According to r²SCAN, the (110) IrGe2 surface (Fm-3m, #225) (16.7 Å thin film) has a surface energy of 1.12 J/m².

At the PET-MAD-S 1.6 (machine-learned potential) level, the (11-20) PtYP surface (P-6m2, #187) (6.1 Å thin film) shows a surface energy of 1.53 J/m².